Relaxed structures from a DFT study of N on O's site near the interface of amorphous Al2O3 on amorphous InGaZn4O7

They can include metastable forms and reference structures, such as a clean host or a free molecule. Learned potentials proposed many of the starting structures, and made any amorphous part.

A periodic cell (Al104Ga22In22NO309Zn88, charge +3), relaxed in HSE06:
546
Lattice="11 11 0 -11 11 0 0 0 25.5228" pbc="T T T"
Al -7.357 12.374 0.049
Al 3.625 12.375 0.041
Zn 3.619 15.419 0.038
Zn 3.627 4.404 0.081
Zn 0.574 1.327 0.246
O -2.408 7.782 0.169
Zn 0.573 12.393 0.162
O -5.425 14.933 0.159
O 5.564 14.905 0.166
O -2.39 18.802 0.172
Zn -5.891 8.667 0.343
Al -0.28 15.644 0.331
Zn 2.287 17.993 0.317
Al -0.252 4.599 0.414
Zn 2.263 7.003 0.387
Zn 5.114 8.66 0.377
Zn -0.435 18.956 0.422
Zn -0.463 7.925 0.469
Ga -4.345 11.517 0.489
Ga 6.65 11.518 0.51
O -3.986 9.747 0.561
O 7.03 9.756 0.576
In -3.41 5.84 0.664
O -7.778 8.857 0.745
In -3.388 16.851 0.656
O 3.216 8.864 0.767
O 3.018 5.631 1.436
O -4.974 7.227 1.392
O 6.037 7.222 1.401
Zn -2.357 13.312 1.394
Zn 8.634 13.292 1.434
O 3.02 16.641 1.408
O -7.01 12.887 1.703
O 3.97 12.884 1.694
O -0.548 12.577 1.799
O -0.561 1.554 1.859
O -3.192 14.99 2.042
O -3.206 3.979 2.071
O 0.896 7.616 2.099
In -3.248 8.458 2.102
In 7.771 8.461 2.103
O -4.101 12.367 2.097
O 6.876 12.367 2.116
O -0.108 15.516 2.111
O 0.882 18.63 2.076
O -0.094 4.501 2.185
In -5.23 14.207 2.247
In 5.744 14.208 2.26
Zn -6.515 6.546 2.361
Zn 4.502 6.537 2.366
O -2.34 6.59 2.542
O -2.327 17.592 2.541
Zn 1.407 5.724 2.608
Zn -8.619 8.913 2.597
Zn 2.402 8.914 2.615
Zn 1.393 16.735 2.557
Zn -0.299 10.911 2.742
Zn 10.742 10.888 2.829
O -1.447 9.357 2.912
O -9.301 10.692 3.021
O 1.681 10.694 3.021
Ga -7.93 11.96 3.037
Ga 3.066 11.977 3.038
O -1.454 20.357 2.958
Zn 0.347 13.818 3.134
Zn 0.35 2.783 3.182
O -6.084 15.883 3.278
O 4.893 15.89 3.284
Zn -0.498 7.702 3.54
Zn -0.495 18.688 3.519
In -2.042 4.828 3.638
O -7.198 7.92 3.608
O 3.809 7.907 3.615
O -4.034 9.589 3.623
O 6.957 9.555 3.631
In -2.041 15.829 3.626
O 2.196 2.439 3.809
O -6.58 11.015 3.831
O 4.389 11.01 3.84
Zn -4.677 11.645 3.838
Zn 6.296 11.616 3.843
O 2.177 13.446 3.794
O -5.447 13.547 4.345
O 5.511 13.539 4.349
Zn -5.718 8.963 4.426
O 1.969 16.459 4.435
O 1.997 5.439 4.464
Zn 5.312 8.901 4.451
In 3.5 3.843 4.574
Ga -2.348 10.008 4.567
Ga 8.642 9.975 4.597
In 3.456 14.864 4.589
O -0.796 3.365 4.708
O -0.725 11.155 4.746
O -0.783 14.393 4.669
Zn -5.249 5.739 4.818
O 10.281 11.132 4.798
Zn -5.226 16.715 4.823
O 0.929 19.361 4.848
O 0.945 8.379 4.87
O -0.997 6.284 5.002
O -1.027 17.301 5.022
Zn 2.629 7.293 5.071
Zn 1.051 10.336 5.052
Zn 2.621 18.312 5.067
O -3.419 5.035 5.267
Zn -10 10.287 5.268
O 7.659 11.391 5.328
O -3.408 16.009 5.266
O -3.325 11.41 5.352
O -4.661 7.386 5.541
O 6.345 7.355 5.579
In 0.407 4.806 5.728
O -2.053 8.6 5.716
Zn 4.238 11.438 5.729
Zn -6.745 11.482 5.708
In 0.398 15.818 5.726
O -2.083 19.609 5.808
Ga -2.888 6.869 5.877
Zn -1.584 12.535 5.909
Zn 9.395 12.545 5.859
Ga -2.878 17.838 5.909
In 6.417 14.232 6.139
O -6.347 15.625 6.057
O 4.633 15.647 6.058
O -5.956 9.738 6.197
O 5.075 9.72 6.193
O -8.585 11.23 6.228
O 2.372 11.17 6.199
In -4.541 14.214 6.167
In -0.259 7.91 6.576
In -0.249 18.897 6.572
O 1.766 3.561 6.735
O 1.777 14.562 6.689
O 3.262 7.677 6.845
Zn -4.384 10.779 6.884
Zn 6.629 10.771 6.884
O 3.23 18.719 6.851
Zn 1.47 1.658 6.985
O 5.357 12.429 7.042
O -5.627 12.45 7.013
Zn 1.497 12.64 6.996
O 8.125 13.4 7.072
O -2.804 13.456 7.129
Zn -5.687 8.111 7.208
Zn 5.314 8.123 7.254
O 0.555 6.119 7.428
Zn 2.728 9.532 7.413
O 0.55 17.135 7.433
O 0.741 20.462 7.429
Zn -8.206 9.58 7.454
O -0.326 1.438 7.585
O 0.754 9.301 7.635
O -0.317 12.425 7.576
O -2.288 6.899 7.694
O -2.292 17.849 7.732
Zn 4.696 5.121 7.923
Zn 4.651 16.076 7.956
Zn 2.307 6.772 8.219
O -4.746 15.028 8.18
O 6.227 15.001 8.169
Zn 2.322 17.768 8.238
Zn -1.411 2.78 8.434
O -4.259 9.594 8.405
O 6.749 9.634 8.448
O -5.441 6.726 8.51
Zn -6.784 12.183 8.549
Zn -1.288 13.827 8.54
Ga 1.947 14.787 8.542
Ga 1.935 3.81 8.572
O 5.605 6.738 8.557
Zn 0.028 10.786 8.59
Zn 4.153 12.082 8.553
Zn -0.002 21.778 8.608
Zn -3.718 5.624 8.719
Zn 6.832 13.229 8.682
Zn -4.001 13.347 8.772
Zn -3.68 16.584 8.833
Zn -0.728 5.642 8.923
O 3.794 10.203 8.9
O 2.508 13.057 8.878
O -7.181 10.31 8.967
O -8.427 13.126 8.989
Zn -0.733 16.683 8.979
O 3.138 5.081 9.086
In -2.719 8.455 9.14
In 8.296 8.457 9.091
O 3.091 16.087 9.104
O -2.223 4.426 9.181
O -2.192 15.431 9.358
O 0.399 14.968 9.482
O 0.418 3.975 9.55
O -1.512 10.061 9.651
O 9.472 10.061 9.674
O 2.408 7.586 9.919
O 5.599 12.302 9.918
O -5.339 12.408 9.902
O 2.362 18.715 9.868
Zn -5.337 10.191 10.022
O 8.444 12.975 9.975
Zn 5.694 10.208 10.097
O -2.43 12.998 10.063
O -9.872 10.89 10.218
O 1.139 10.905 10.222
O -0.61 6.953 10.323
O -0.544 18.103 10.284
O -3.5 6.992 10.367
Zn -5.507 7.225 10.381
Zn 5.555 7.257 10.416
O -3.454 18.064 10.435
In 2.82 9.527 10.66
In -8.178 9.597 10.726
Ga -2.462 11.312 10.744
Ga -2.7 3.648 10.845
Ga 8.521 11.321 10.762
In -8.995 12.632 10.948
Zn 3.524 5.183 11.049
Ga 1.033 7.179 11.017
In 2.09 12.624 10.967
Ga -2.544 14.643 11.108
Ga 1.102 18.21 11.066
O -6.266 8.823 11.232
O 4.772 8.822 11.225
Zn 3.409 16.041 11.189
Zn -0.233 9.912 11.293
O -3.85 10.322 11.276
Ga -5.57 13.471 11.345
O 6.533 14.774 11.308
O -4.366 14.881 11.319
O 7.157 10.371 11.409
Ga 5.313 13.372 11.369
O 3.625 14.114 11.433
Zn -0.268 20.893 11.37
Zn 0.323 4.309 11.503
Zn 0.383 15.329 11.466
O -7.22 14.294 11.676
Zn -1.995 17.956 11.728
O -1.542 4.686 11.821
Zn -2.113 6.762 11.751
O 3.384 11.208 11.812
O -1.422 15.931 11.887
O 4.862 17.1 11.92
O 1.706 5.689 12.042
O 4.94 6.131 12.006
O 1.097 8.723 11.983
O -7.731 11.344 11.97
O 9.806 11.446 12.043
O 1.166 19.773 12.041
O 1.689 16.727 12.077
O -1.314 11.231 12.187
O 0.627 13.522 12.16
O 0.758 2.575 12.308
O -1.726 8.452 12.676
Zn -4.483 16.26 12.73
O -1.634 19.625 12.737
Zn -4.78 5.07 12.775
Zn -6.268 7.832 12.946
O -2.54 13.559 12.852
Zn 4.801 7.929 12.985
Zn -3.22 9.646 12.966
O -5.386 12.546 13.018
Zn 7.695 9.601 13.096
O 5.46 12.558 13.109
Ga -0.874 12.785 13.094
O 8.332 13.5 13.071
Ga -0.922 1.868 13.17
Al 3.983 11.466 13.417
O -3.187 6.038 13.477
Al -6.907 11.636 13.47
Zn -0.091 8.543 13.623
Zn -6.792 14.559 13.63
Zn -2.16 4.433 13.704
Al 2.113 6.197 13.741
O 2.998 7.687 13.68
O -3.047 17.144 13.707
Zn 0.049 19.507 13.684
Zn -1.312 16.279 13.845
O 3.04 18.551 13.888
Ga -3.913 13.21 14.028
O -4.658 8.408 14.053
Zn 4.264 14.128 14.13
Al 2.072 17.05 14.054
Zn 1.498 2.24 14.173
O 6.367 8.36 14.192
O 3.013 12.608 14.214
Ga 6.987 12.945 14.217
Zn 1.438 13.672 14.173
O 2.743 15.396 14.245
O -4.854 14.925 14.259
O 0.278 17.648 14.317
O -0.6 3.609 14.372
O 4.136 9.995 14.422
O -6.798 10.089 14.395
O -7.66 12.937 14.394
O -0.367 14.781 14.423
O 6.221 14.881 14.39
O 0.043 1.03 14.457
O 0.626 6.727 14.498
O -3.811 10.822 14.502
O 2.959 4.873 14.575
O 7.006 10.812 14.572
O -0.1 12.244 14.605
Al -3.464 7.244 14.739
O 1.043 9.674 14.7
Al 2.668 8.983 14.842
O 1.213 20.57 14.873
Al -8.139 8.935 14.959
Al -3.58 18.171 15.04
Al -5.164 9.848 15.179
Al 5.673 9.672 15.424
O -1.897 7.729 15.476
Al 0.142 10.89 15.638
Al 0.151 21.773 15.62
O -3.245 12.949 15.755
Al -0.362 6.93 15.881
O 9.506 10.135 15.929
O 7.781 12.763 15.902
Al -2.934 11.226 15.998
Al -4.785 15.528 15.968
Al 5.969 15.764 16.017
O 4.4 16.596 16.004
O 1.987 17.034 16.024
O 1.448 3.139 16.143
Al -0.318 3.738 16.054
Al 3.014 4.019 16.105
O 6.262 6.294 16.079
O -4.281 6.461 16.061
O -1.496 10.24 16.056
Al 7.905 10.957 16.14
Al -0.192 14.682 16.139
Al 0.348 17.639 16.134
O 4.527 14.124 16.153
Al 3.015 15.355 16.158
O -2.145 18.298 16.153
O 1.538 14.176 16.287
O -6.294 14.476 16.319
N 3.663 7.742 16.353
O -5.633 11.262 16.547
O -0.82 5.386 16.554
O -7.816 8.446 16.602
O 4.856 8.426 16.627
O 2.561 8.676 16.6
O -4.338 9.121 16.631
O 7.065 9.182 16.735
O 5.384 11.126 16.697
O -0.62 16.318 16.724
O -3.294 15.26 16.856
O -3.529 4.25 17.039
Al -1.535 19.738 17.046
Al -1.756 8.728 17.1
O -10.277 11.435 17.068
O 0.824 11.428 17.093
O 0.239 19.149 17.098
O -0.02 8.092 17.178
Al 4.813 12.756 17.199
Al -6.092 12.86 17.163
O -1.134 2.895 17.301
O -1.084 13.76 17.286
Al 3.553 17.463 17.358
Al 1.493 1.862 17.467
Al 1.573 12.887 17.539
Al -2.942 13.555 17.532
Al -2.236 16.558 17.502
Al -2.326 5.45 17.565
Al -4.503 7.568 17.608
Al 7.929 13.482 17.575
O 2.89 4.846 17.663
Al 6.282 7.534 17.714
Al 3.513 6.496 17.755
O -3.29 11.326 17.769
O -7.758 12.597 17.826
O -2.734 7.182 17.904
O 7.739 11.271 17.924
O 3.135 15.72 17.933
Al 1.887 19.644 17.856
Al -4.861 10.392 17.984
O 3.251 12.465 17.986
Al 6.171 10.347 18.149
Al 1.424 8.638 18.165
O 6.128 13.438 18.237
O -4.779 13.548 18.17
O -5.802 6.565 18.361
O 5.047 6.428 18.525
O -3.305 17.629 18.464
O 2.504 18.202 18.611
O 2.319 7.222 18.724
O 9.411 9.476 18.68
O -1.754 9.574 18.697
O 1.099 2.93 18.803
O -8.747 10.09 18.79
O 2.178 10.028 18.939
O 1.112 13.919 18.916
O 5.891 8.823 19.031
O -5.078 8.904 18.958
Al -0.804 3.139 19.116
O -1.773 4.736 19.145
Al -0.77 14.153 19.128
O -1.72 15.711 19.069
Al -7.652 11.398 19.202
O 8.78 13.047 19.227
O -2.242 13.076 19.212
Al 2.453 4.059 19.273
Al 8.957 11.239 19.309
O -5.883 11.301 19.279
Al -2.079 11.297 19.276
Al 3.315 11.304 19.316
O 5.099 11.184 19.436
Al 2.498 15.119 19.413
Al -5.205 14.196 19.729
Al 5.739 14.166 19.764
O 0.503 8.551 19.888
Al -1.243 8.553 19.999
O -7.054 14.245 19.956
O -4.449 4.784 20.083
O 1.307 5.195 20.076
Al -5.744 6.035 20.053
O 3.954 14.173 20.11
O -4.445 15.742 20.128
O 1.233 16.284 20.058
Al -2.774 16.687 20.108
O 0.758 19.468 20.053
Al -0.975 19.593 20.051
Al 5.322 5.974 20.21
O 10.683 11.309 20.231
O -0.383 11.36 20.287
Al 2.14 17.943 20.317
Al -2.754 5.446 20.421
Al 2.257 6.823 20.437
O -2.073 7.095 20.434
Al -9.789 10.193 20.38
Al 1.068 10.224 20.434
O -1.733 18.12 20.415
Al -5.939 8.723 20.525
Al 5.042 8.706 20.594
O 7.743 10.848 20.595
O -3.266 10.908 20.573
O 3.699 5.685 20.744
O -8.552 11.516 20.729
O 3.668 16.674 20.658
O 2.384 11.491 20.812
O -0.347 3.064 20.913
O -7.667 8.394 20.948
Al -4.901 11.466 20.912
O 3.309 8.336 20.999
Al 6.115 11.435 20.999
O -0.417 14.115 20.963
O -5.177 13.179 21.141
O -5.105 7.264 21.168
O 5.917 7.267 21.231
O 5.907 13.171 21.199
Al 0.662 15.407 21.441
Al 0.756 4.304 21.475
O -1.513 9.196 21.642
O -5.723 10.072 21.61
O -1.428 20.259 21.648
Al -0.23 1.45 21.67
O 5.284 10.021 21.698
Al -0.258 12.519 21.691
Al -6.852 13.755 21.829
Al 4.197 13.705 21.873
O -2.538 16.606 22
O 2.37 3.71 22.091
O -2.406 5.508 22.146
O 2.275 14.763 22.065
O 1.869 17.666 22.11
O 1.845 6.617 22.156
Al -1.98 7.339 22.213
Al 8.424 10.518 22.237
Al -2.581 10.554 22.22
Al -1.952 18.353 22.168
O -10.031 10.148 22.301
O 0.935 10.063 22.331
Al -8.634 11.383 22.544
O -1.758 12.185 22.54
O 9.25 12.182 22.51
Al 3.35 16.392 22.513
Al 3.387 5.379 22.601
Al 2.335 11.355 22.584
Al -8.002 8.125 22.717
O -7.046 12.219 22.728
Al 2.993 8.119 22.781
O 3.956 12.178 22.764
O 4.757 15.134 22.83
O -6.218 15.153 22.814
O 1.078 1.675 22.931
O -4.174 11.406 22.948
O -0.051 4.703 23.023
O 7.677 8.006 23.019
O 6.834 11.382 22.969
O 1.061 12.649 22.962
O -0.137 15.851 22.969
Al -5.021 7.276 23.093
Al 6.016 7.3 23.12
O -3.353 7.92 23.057
O -6.766 6.896 23.153
O 4.246 6.903 23.202
O -0.524 7.484 23.222
O -0.526 18.54 23.229
Al -1.982 15.638 23.324
Al -0.353 20.357 23.341
O -3.374 3.412 23.43
Al -0.38 9.312 23.369
Al -5.935 10.624 23.361
Al 5.054 10.595 23.414
O -3.394 14.445 23.384
Al -1.893 4.513 23.453
O -7.736 9.908 23.453
O 3.241 9.88 23.494
Al -3.1 12.724 23.541
Al 7.919 12.684 23.56
Al 0.853 17.408 23.634
Al 0.862 6.367 23.688
Al 1.669 3.299 23.835
Al 1.676 14.325 23.79
O -2.033 9.974 23.874
O 8.993 10.012 23.894
Al 6.088 15.247 24.007
Al -4.899 15.272 23.998
O 2.336 5.121 24.113
O -5.233 8.937 24.052
O 5.778 8.924 24.099
O 2.331 16.144 24.079
O -4.456 5.914 24.214
O 1.946 7.882 24.222
O -4.42 16.938 24.206
O 1.959 18.92 24.179
Al -3.279 8.915 24.562
Al 7.752 8.939 24.572
O -7.935 13.77 24.776
O 3.043 13.769 24.763
Al -8.852 9.612 24.985
Al 2.119 9.598 25.018
O 0.329 20.591 25.045
O 0.302 9.542 25.07
O -5.937 11.449 25.06
O 5.053 11.437 25.087
O 0.428 14.223 25.104
O -1.883 15.795 25.104
O 0.451 3.174 25.183
O -1.859 4.733 25.197
O -2.989 12.504 25.254
O 8.023 12.485 25.278
O 0.369 6.166 25.436
O 0.383 17.204 25.399
O -8.796 11.349 25.516
O 2.178 11.348 25.502
